Calculated properties

At the DFT-PBEsol level, Mo$_2$FeB$_2$ in P4/mbm, no. 127 (+1% strain applied along the [100] axis) shows a net magnetization of 0.35 Bohr magnetons per atom.
At the DFT-PBEsol level, AgInCr$_4$Se$_8$ in F-43m, no. 216 (under biaxial strain of -0.75% in the (111) plane) shows a net magnetization of 0.85 Bohr magnetons per atom.
At the DFT-r2SCAN level, Mn3Al in I4/mmm (-1% biaxial strain in the (001) plane) shows a net magnetization of 0.50 Bohr magnetons per atom.
According to WC, CoCuAl in P3m1, no. 156 (remark: doubtful) has a net magnetization of 0.28 Bohr magnetons per atom.
According to r2SCAN+rVV10, Cr$_3$Fe$_3$Ge$_2$ in Amm2, no. 38 (remark: doubtful) has a net magnetization of 0.88 Bohr magnetons per atom.
According to DFT-HSE06, Mn3SnN in R-3m has a net magnetization of 0.00 Bohr magnetons per atom. When Mn3SnN (perovskite, Pm-3m) is measured, the saturation moment per atom is 0.396 μB (ferromagnetic, per Mn atom).
According to DFT-PBE, MnFePtCo in Pmmm, no. 47 (under biaxial strain of +1% in the (100) plane) has a net magnetization of 0.00 Bohr magnetons per atom.
According to BLYP, Cs2NaCrF6 in Fm-3m has a net magnetization of 0.30 Bohr magnetons per atom.
At the DFT-PBEsol level, K2MnF4 in I4/mmm (-0.75% uniaxial strain along [110]) shows a net magnetization of 0.00 Bohr magnetons per atom.
At the DFT-PBE level, Li$_2$VAlO$_4$ in P2/m, no. 10 shows a net magnetization of 0.25 Bohr magnetons per atom.
According to PBE+U, MnTaF$_7$ in P2$_1$/m, no. 11 has a net magnetization of 0.56 Bohr magnetons per atom.
According to DFT-PBEsol, Mn3Sn in P63/mmc (+0.5% biaxial strain in the (0001) plane) has a net magnetization of 1.25 Bohr magnetons per atom.